First-principles data

| crystal | case | method | remark | ΔG of reaction (25 °C) [kJ mol⁻¹] |
|---|---|---|---|---|
| aqueous-phase reaction between H2O and GeF3(GeH3) forming GeH4 and GeF3(OH) | undissociated molecules at 1 mol/L in pure water, no explicit solvent | r2SCAN-D4/SMD//B3LYP-D4 | checked against only a few measurements | 23.6 |
| aqueous-phase reaction between CH3C(O)OOH and SiH(GeH3)3 forming CH3COOH and SiH(GeH3)2(OGeH3) | undissociated molecules at 1 mol/L in pure water, no explicit solvent | PBE0-D3(BJ)/SMD//B3LYP-D4 | checked against only a few measurements | -387.6 |